Q: What does r²SCAN+rVV10 give for the reaction N-H* + ZrCp(NMe2)3 → N-Zr(C5H5)(NMe2)2* + HNMe2 (first ligand exchange) on Si(100)-(2×1):NH2,H (1 NH2 + 1 H per dimer, all NH2 on one side of the row) (cell area 1.18 nm²) (remark: this method missed its lab check on barriers)?
A: The activation barrier (from the adsorbed state) is 0.40 eV, the transition-state energy (relative to the separated reactants) is -0.36 eV, the reverse barrier (from the adsorbed products) is 0.57 eV and the overall barrier (largest rise from any state to a later one, desorption included) is 0.40 eV.

Q: What does HSE06-D3(BJ)//r²SCAN+rVV10 give for the reaction O-SiHCl2* + O3 → O-SiCl2(OOOH)* (oxidant's insertion; following O-H* + SiHCl3 → O-SiHCl2* + HCl; the grafted Si is bonded to one O of the surface) on α-cristobalite SiO2(101) with 4.9 single silanols per nm² (1.63 nm² cell) (remark: not checked against measurements; one determinant describes ozone poorly)?
A: The activation barrier (from the adsorbed state) is 0.52 eV, the transition-state energy (relative to the separated reactants) is 0.32 eV, the reverse barrier is 3.86 eV and the overall barrier (largest rise from any state to a later one) is 0.52 eV.

Q: What does rev-vdW-DF2//r²SCAN+rVV10 give for the reaction O-H* + Al2Me6 → O-Al2Me5* + CH4 (first ligand exchange) on hydroxylated α-Al2O3(0001), with 15.3 bridging OH per nm² (1.37 nm² cell) (remark: r2SCAN+rVV10 missed its lab check on barriers; a lower path may exist)?
A: The activation barrier (from the adsorbed state) is 0.80 eV, the transition-state energy (relative to the separated reactants) is -0.20 eV, the reverse barrier (from the adsorbed products) is 2.16 eV and the overall barrier (largest rise from any state to a later one, desorption included) is 0.80 eV.

Task: estimate the HSE06-D3(BJ)//r²SCAN+rVV10 result for the reaction N-ZrCl2(NH2)* + NH3 → N-ZrCl(NH2)2* + HCl (co-reactant's ligand exchange; following N-H* + ZrCl4 → N-ZrCl3* + HCl and then N-ZrCl3* + NH3 → N-ZrCl2(NH2)* + HCl; the grafted Zr is bonded to one N and three NH2 of the surface) on (0001) face of β-Si3N4 bearing 6.0 NH2 and 6.0 NH per 100 Å² (cell area 1.50 nm²) (remark: r2SCAN+rVV10 missed its lab check on barriers).
Answer: activation barrier (from the adsorbed state) 0.98 eV, transition-state energy (relative to the separated reactants) 0.49 eV, reverse barrier (from the adsorbed products) 0.90 eV and overall barrier (largest rise from any state to a later one, desorption included) 1.88 eV